Simulation summary

Task: estimate the optB88-vdW result for Li3Tl2Br5 (#12) ((001) biaxial strain, ε = +1%).
Answer: strain energy Es 0.674 meV/atom and average in-plane stress (tensile positive) 0.377 GPa

Task: estimate the r2SCAN+D4 result for ZnAlBO4 (I-4) (-0.8% biaxial strain in the (001) plane).
Answer: strain energy Es 0.789 meV/atom and average in-plane stress (tensile positive) -1.571 GPa

Task: estimate the PET-MAD-S 1.6 (machine-learned potential) result for InAlPAs (#160) (ε_biax = +1% in the (0001) plane, all other strains zero).
Answer: strain energy Es 2.468 meV/atom and average in-plane stress (tensile positive) 1.582 GPa

Q: What does SevenNet-l3i5 (machine-learned potential) give for Ga4Al3P3Sb4 (#160) ([0001], [1-100] shear strain component = +6.75%)?
A: The strain energy Es is 9.009 meV/atom and the σ_shear is 1.658 GPa.